Calculations on NaHClBr (Cm) (+0.75% biaxial strain in the (100) plane) with DFT (r2SCAN) yield a static dielectric constant of 6.9.